Formula & Space group & System & Functional & Remark & Result \\
\hline
Cu₂Ga₂Al & No. 164 & - & r2SCAN & - & enthalpy of formation -0.08 eV/atom \\
Li₃TaSe₂Te₂ & No. 35 & +1.5% [010] uniaxial strain & r2SCAN & - & longest Li bond length in the first coordination shell 3.290 Å; mean strain normal to the load axis -0.405 % \\
GaIn₄As₃P₂ & No. 160 & - & TPSS & doubtful: it includes the strain energy of another functional's geometry & enthalpy of formation -0.20 eV/atom \\
CaRuCdH6 & Cm & - & PBEsol & - & lowest ω_opt(Γ) (< 0 if imaginary) 88.42 1/cm; mean clamped-ion dielectric constant 6.120; directionally averaged long-wavelength refractive index 2.474 \\
Ba2Ca2SiGeS8 & Pm & - & HSE06 & doubtful: it includes the strain energy of another functional's geometry & mixing enthalpy with respect to P21/m BaCaGeS₄ and P21/m BaCaSiS₄ 1.021 meV/atom \\
SrVZnF₆ & No. 149 & - & HSE06 & - & volume 14.7 Å³/atom \\
BaLu₂O₃ & No. 164 & - & r2SCAN & - & near-Fermi-level density of states (DOS, window half-width ≈ 0.2 eV) 0.302 states/eV per atom; Hill shear modulus 63.58 GPa; Young's modulus E in the Hill approximation 150.6 GPa; elastic modulus C11 167.1 GPa; elastic modulus C12 33.86 GPa; elastic modulus C13 41.63 GPa \\
CoAuIn₄ & No. 123 & - & r2SCAN+rVV10 & - & volume 21.1 Å³/atom \\
Mn₂P & No. 140 & - & LDA & doubtful: it includes the strain energy of another functional's geometry & enthalpy of formation -0.38 eV/atom \\
TaMoAs₂ & No. 44 & - & PET-OMAD-S (machine-learned potential) & - & compression modulus 183 GPa \\
Cs₂Li₄Br₅Cl & No. 121 & sheared by +2.4% between the [100] and [001] axes & CAM-B3LYP & - & calculated minimum vertical band gap 8.853 eV \\
ordered Al₀.₅In₀.₅O & No. 107 & - & LDA & doubtful & harmonic average of the effective mass of holes over crystal directions 0.772 m0 \\
Rb2CdHgSb2 & P-6m2 & - & PET-MAD-S 1.6 (machine-learned potential) & - & enthalpy of formation -0.49 eV/atom \\
VRhSb & No. 216 & under an applied pressure of 2.5 GPa & PBEsol & - & lowest ω_opt(Γ) (< 0 if imaginary) 207.8 1/cm \\
NbNiB4 & Cmmm & on the lattice of ZrNiB4 & HSE06 & - & calculated electronic band gap 0.00 eV \\
Ga2AlBSb4 & P-42m & - & LDA & without LO-TO splitting & highest optical phonon frequency at Γ 488 1/cm \\